Calculations on ordered ZnS$_{0.5}$Se$_{0.5}$ (#156) with DFT-PBE yield a V/N of 21.8 Å³ per atom.